r2SCAN run on amorphous In-Ga oxide (In:Ga = 2:1), O atom (bonded to 4 In; 2.77 Å from the defect) at interstitial H (charge -1; as H on metal; nearest metals In at 1.8 Å, In at 1.8 Å, Ga at 3.0 Å, Ga at 3.1 Å and In at 3.3 Å) (remark: such values missed their lab check; a learned potential made the glass; usually not the lowest form at this charge) finished: nuclear quadrupole coupling constant C_Q of ¹⁷O = 3.12 MHz, asymmetry ηQ of the quadrupole coupling tensor = 0.23
LAK on r2SCAN geometries run on P-4m2 Si₃Ge with 2.5×10²⁰ N atoms/cm³ occupying 0.694% of the Si positions, ordered alloy, periodic array of neutral dopants, site beside 4 Si, at the undoped r2SCAN lattice, site symmetry m, no spin-orbit coupling (remark: not checked against measurements; one dopant per cell can't show mixed charge states) finished: number of mobile carriers per dopant in the bands of the host = 0.00
transition-state theory on r2SCAN+rVV10 run on otherwise bare GaAs(110) surface under +1.5% biaxial strain, reaction H* + H* → H2(g) (recombinative desorption) at two bonded surface atoms (Ga-H and As-H), 1.39 nm² cell (remark: this method missed its lab check on barriers; a higher saddle may lie on the way) finished: log10(k/s⁻¹) at 400 °C = 3.2, log10(k/s⁻¹) at 550 °C = 5.0, log10(k/s⁻¹) at 700 °C = 6.3
r2SCAN-D4//ωB97X-D3(BJ) run on the gas-phase dissociation La(NH2)(OEt)2 → La(OEt)2 + NH2 (remark: not checked against measurements) finished: BDE at 0 K = 3.62 eV